According to LAK, orthorhombic Ag1 Al4 Cu1 Pt2 (No. 65) has a calculated E_gap of 0.0 eV.

According to r²SCAN+rVV10, SiSe3 (P21/m) has a volume of 25 Å³/atom.

According to PBEsol, monoclinic ordered W0.5Mo0.5P1.25As0.75 (No. 8) (pressure: 3 GPa) has a density of states within about 0.4 eV of the Fermi energy of 0.213 states/eV per atom.

At the PBEsol+DMFT level, Sc2Ni2Zn (Immm) shows a largest long-lived d-shell local moment in the paramagnetic state of 0.033 μ_B, a largest instantaneous d-shell moment m_inst of 0.987 μ_B and a QP mass enhancement of 1.080.

At the r2SCAN level, tetragonal Ag1 Pd15 Sn4 (No. 123) shows a bulk modulus B of 164 GPa.

At the vdW-DF2 level, trigonal Pb2 Sr1 Te3 (No. 164) shows an average electron effective mass of 0.19 m0.

According to r2SCAN, tetragonal Al4 As1 Ga1 N4 (No. 119) (+3% uniaxial strain parallel to [001]) has a k (589 nm) of 0.209 and an index of refraction n for 193 nm light of 2.515.

According to r2SCAN, trigonal B4 Ga2 N3 P3 (No. 156) has a volume of 11 Å³/atom.

At the PBEsol level, CoRu5Sn6 (C2/m) shows a volume of 19 Å³/atom.

According to optB88-vdW, monoclinic Al5 Ru2 Ti1 (No. 8) (remark: doubtful: it includes the strain energy of another functional's geometry) has a formation enthalpy of -0.3 eV atom⁻¹.

At the r2SCAN level, orthorhombic Sn1 Ti2 W1 (No. 63) shows a formation enthalpy of -0.3 eV atom⁻¹.

According to PET-OMat-S (machine-learned potential), hexagonal Gd1 Ge1 Ni1 (No. 194) (remark: doubtful: it relaxed to a cell whose proportions differ from the given one's by over 8%) has a volume of 19 Å³/atom.

According to BEEF-vdW, cubic Co1 Cu4 Nb1 (No. 216) (+1.5% (001) biaxial strain) has a calculated E_gap of 0.0 eV.

According to HSE06, cubic Sn1 U1 (No. 221) has a total magnetic moment per atom of 1.8 μ_B/atom.

According to PBEsol+SOC, hexagonal osmium(VI) oxide (OsO3) (No. 191) has a density of states within about 0.2 eV of the Fermi energy of 0.483 states/eV per atom and an average electron speed at the Fermi level of 5.828 10⁵ m/s.

At the SevenNet-l3i5 (machine-learned potential) level, BaNiF6 (R-3m) (+4.5% biaxial strain in the (0001) plane) shows a strain energy of 13.42 meV per atom and a mean in-plane stress σ_∥ (positive = tensile) of 2.988 GPa.